Simulation summary

With TASK on r²SCAN geometries, we obtain for InGaZnO4 (R3m) with F on 6.25% of the O sites (3.1×10²¹ cm⁻³) (crystal with Ga and Zn in separate layers, periodic array of neutral dopants, site beside 1 Ga and 3 Zn, at the undoped r2SCAN lattice, site symmetry 3m, no spin-orbit coupling) (remark: the same calculation in HSE06 missed its lab check; another form is close in energy, and other methods may prefer it) a calculated ΔEg (undoped host, same electron density, jellium background) of -0.074 eV, an increase in the optical gap ΔEg,opt (undoped host, equal electron density in jellium) of 1.866 eV, an electron optical effective mass (undoped host, same electron concentration, jellium background) of 0.649 m_0 and an unscreened plasma frequency of the undoped host with the same number of electrons in a jellium background of 2.55 eV.
Calculations on ZrCl4 adsorbed at the a-HfO2 surface with an F density of 6.7 per nm² (associative (non-dissociative) adsorption at 0.84 nm⁻²) with r²SCAN+rVV10 (remark: one small patch, and a learned potential made the glass; the surface is metastable, as it has a lower form; a bond of the surface opens) yield a length of the shortest adsorbate-to-surface Cl-Hf bond of 2.78 angstrom, a length of the shortest adsorbate-to-surface Zr-F bond of 2.07 angstrom and a largest Zr-Cl bond length change upon adsorption of 0.272 angstrom.
With ωB97M-V//PBE0-D3(BJ), we obtain for the gas-phase reaction HiPr-amd → CH3CH(CH3)NHC(CH3)NCHCH3 + CH3 (HiPr-amd: N,N'-diisopropylacetamidine) (remark: not checked against measurements) an enthalpy of reaction at 298 K of 315.5 kJ/mol.
Calculations on the addition MoO2F2(g) + HI(g) → MoO(OH)F2I(g) with transition-state theory with Eckart tunneling on PBE0-D3(BJ)//ωB97X-D3(BJ) (remark: not checked against measurements; may be far slower at low pressure) yield a log10 of the high-pressure-limit rate constant (cm³ molecule⁻¹ s⁻¹) at 100 °C of -19.6, a log10 of the high-pressure-limit rate constant (cm³ molecule⁻¹ s⁻¹) at 200 °C of -18.3, a log10 of the high-pressure-limit rate constant (cm³ molecule⁻¹ s⁻¹) at 300 °C of -17.4 and a log10 of the high-pressure-limit rate constant (cm³ molecule⁻¹ s⁻¹) at 400 °C of -16.8.